{"formula": "Ca2ScO3", "sg": "Immm", "xc": "r2SCAN, for its lowest face", "E_surf [J m-2]": 0.66, "work function Φ [eV]": 3.03}